Compound, System, Theory, Remark, Result
H-terminated Si(100)-(2×1) with one H per dimer atom, "reaction Si-H* + SiMe3(OMe) → Si-SiMe3* + MeOH (ligand exchange on a hydrogen-ended surface), 1.18 nm² surface cell", ωB97M-V//r²SCAN+rVV10 with a CCSD(T) cluster correction, not checked against measurements, "energy of adsorption before reaction, with negative values for bound states -0.42 eV; energy of reaction between isolated reactants and isolated products 0.60 eV; reaction energy ΔE, separated reactants → adsorbed products (before desorption) 0.31 eV; energy of desorption of the gaseous product 0.29 eV"
α-cristobalite SiO2(101) with 4.9 single silanols per nm², "reaction O-HfCl3* + glycol → O-HfCl2(OCH2CH2OH)* + HCl (co-reactant's ligand exchange; following O-H* + HfCl4 → O-HfCl3* + HCl; the grafted Hf is bonded to one O and one OH of the surface), 1.63 nm² cell", r²SCAN+rVV10, not checked against measurements, "energy of adsorption before reaction, with negative values for bound states -1.60 eV; energy of reaction between isolated reactants and isolated products -0.41 eV; energy of reaction from isolated reactants to isolated products, at the best site identified -0.69 eV; reaction energy ΔE, separated reactants → adsorbed products (before desorption) -0.87 eV; energy of desorption of the gaseous product 0.46 eV"